Simulation summary

Co-decorated Σ7 (21-30)[0001] STGB of HCP Ru, substitutional solute on the Ru site, 3.28 atoms nm⁻² by r2SCAN + Landauer transport (remark: this method missed its lab check on pure metals' clean boundaries; what a magnetic solute adds depends strongly on the functional; the functionals differ on the solute's moment; may not be converged) -> specific resistance of one spin channel alone (spin up) 1.16 fΩ m², specific resistance of one spin channel alone (spin down) 1.30 fΩ m²
Co on the Ru site at the Σ3 (112)[1-10] symmetric tilt grain boundary of CsCl-type RuAl, solute coverage 1.15 atoms/nm² by LDA + Landauer transport (remark: the same calculation in r2SCAN missed its lab check on pure metals' clean boundaries; the functionals differ widely on the added resistance; what a magnetic solute adds depends strongly on the functional; the functionals differ on the solute's moment; may not be converged) -> specific resistance of one spin channel alone (spin up) 1.38 fΩ m², specific resistance of one spin channel alone (spin down) 1.30 fΩ m²
Co at the Σ5 (310)[001] symmetric tilt grain boundary in fcc Rh, substituting for Rh, 1.09 solute atoms per nm² by r2SCAN + Landauer transport (remark: this method missed its lab check on pure metals' clean boundaries; what a magnetic solute adds depends strongly on the functional; may not be converged) -> specific resistance of one spin channel alone (spin up) 1.06 fΩ m², specific resistance of one spin channel alone (spin down) 1.07 fΩ m²
Cu-Cu contact between fcc (111) faces with interfacial O at 45.2 at/nm², aligned leads with parallel close-packed rows, layers given bottom to top by PBEsol + Landauer transport (remark: the same calculation in r2SCAN missed its lab check on sharp joins of pure metals; an idealized interface; its magnetic state is unsure; a lower structure may exist) -> specific resistance of one spin channel alone (spin up) 24.4 fΩ m², specific resistance of one spin channel alone (spin down) 23.1 fΩ m²
manganese replacing aluminum at a Σ5 (310)[001] symmetrical tilt boundary in CsCl-structured NiAl, solute coverage 3.86 atoms/nm² by LDA + Landauer transport (remark: the same calculation in r2SCAN missed its lab check on pure metals' clean boundaries; what a magnetic solute adds depends strongly on the functional; may not be converged) -> specific resistance of one spin channel alone (spin up) 1.15 fΩ m², specific resistance of one spin channel alone (spin down) 1.57 fΩ m²
Co at the Σ5 (210)[001] symmetric tilt grain boundary in fcc Ir, substituting for Ir, 1.21 solute atoms per nm² by PBEsol + Landauer transport (remark: the same calculation in r2SCAN missed its lab check on pure metals' clean boundaries; what a magnetic solute adds depends strongly on the functional; may not be converged) -> specific resistance of one spin channel alone (spin up) 1.00 fΩ m², specific resistance of one spin channel alone (spin down) 0.942 fΩ m²